Simulation summary

1. C2SiTi4 (space group Cmcm): DFT-r2SCAN mean interband ε2 from 800 to 2500 nm 28
2. Cs2CoFeS4 (space group Fddd): r2SCAN+rVV10 site moments (Co) -2.17 μB, site moments (Fe) 3.21 μB
3. CsTi(C2O4)2·5H2O (space group P21/m): r2SCAN+U+rVV10 other spins edge below the valence band top 1.84 eV, other spins edge above the conduction band bottom 0.14 eV
4. Co5GaLa5 (space group Cmcm): DFT-r2SCAN formation energy -0.10 eV per atom